Simulation summary

(0 0 1)-oriented BaNiGa2 surface (space group Cmcm), 3.5 Å thick layer; HSE06 hybrid DFT; calculated band gap E_g: 0.00 eV
Sn4Ge6S2Te7Se (space group Pm); MVS; calculated band gap E_g: 0.18 eV
WIrO4 (space group Cmmm), (010) surface, 6.7 Å film; DFT-LDA; calculated band gap E_g: 0.00 eV
(0 0 1)-oriented Ta2Pd surface (space group Fmmm), 12.8 Å thick layer; HSE06 hybrid DFT; calculated band gap E_g: 0.00 eV
FeRu2Ir8 (space group Cm); HSE06 hybrid DFT (remark: not the ground state); calculated band gap E_g: 0.00 eV
La2NBi, thin (100)-oriented layer, roughly 7 Å in thickness, outermost La sites occupied by Y; HISS; calculated band gap E_g: 0.00 eV
(1 0 0)-oriented UCuPO surface (space group P4/nmm), 5.6 Å thick layer; rVV10; calculated band gap E_g: 0.00 eV
Li2ZnSi (space group F-43m); PBEsol+D3(BJ); calculated band gap E_g: 0.16 eV